Compound  Method  Remark  Result
lone Cu atom adsorbed on Mo(110) with both in-plane lattice constants expanded by 3%  RPBE  not checked against measurements  minimum activation energy for surface diffusion by hopping 0.219 eV
a single Co adatom on Ru(0001) with a quarter monolayer of C  r²SCAN+rVV10  not checked against measurements; the added element's arrangement is assumed  minimum activation energy for surface diffusion by hopping 0.448 eV
single copper adatom on Cu(100) under a 1.5% biaxial compressive strain  RPBE  not checked against measurements  minimum activation energy for surface diffusion by hopping 0.477 eV; activation energy for adatom exchange with a surface atom 0.897 eV
isolated W adatom on W(110) with in-surface Ge at a concentration of 1/4 ML  RPBE  not checked against measurements; the added element's arrangement is assumed  minimum activation energy for surface diffusion by hopping 0.988 eV; activation energy for adatom exchange with a surface atom 0.185 eV
individual Rh atom on the (110) surface of Ta  RPBE  the same calculation in r2SCAN+rVV10 missed its lab check on barriers  minimum activation energy for surface diffusion by hopping 0.592 eV